monoclinic Ta5TiC6 (C2/m) by optB88-vdW -> DOS within ~0.4 eV of EF 0.321 states/eV per atom